DFT results

## bare Mo(110) versus α-cristobalite SiO2(101) with 4.9 NH2 per nm², initial uptake of MoCl5 with no inhibitor, 10 Pa precursor partial pressure
transition-state theory on rev-vdW-DF2//r2SCAN+rVV10 (no better than guessing on published processes) results
remark: this method missed its lab check on sticking probabilities; first steps on ideal surfaces, not a film's selectivity; the slab has a lower form; this approach missed its lab check on selectivity; uptake on Mo(110) may be too high
log10 of the uptake rate on Mo(110) over that on aminated cristobalite (250 °C): 0.0
log10 of the uptake rate on Mo(110) over that on aminated cristobalite (400 °C): 0.1
log10 of the uptake rate on Mo(110) over that on aminated cristobalite (550 °C): 0.7